Task: estimate the DFT (PBEsol) result for MgNiH3 [Pm-3m, No. 221].
Answer: electrical resistivity at 300 K 9.7 μΩ cm

Q: What does DFT (PBEsol) give for YbAl2Ge2 [P-3m1, No. 164]?
A: The electrical resistivity at 300 K is 15.2 μΩ cm.